Task: estimate the r2SCAN result for As₂Ga₂K₂O₇ [Imm2, No. 44].
Answer: splitting between the top two valence bands at the VBM 0.73 eV, closest approach in energy of the next band to the lowest conduction band in the vicinity of the CBM 0.88 eV, closest approach in energy of the top valence band to the next lower band around the VBM 0.55 eV, splitting between the spin-up and spin-down conduction band minima 0.00 eV and energy separation between the VBM and the opposite-spin valence band edge 0.00 eV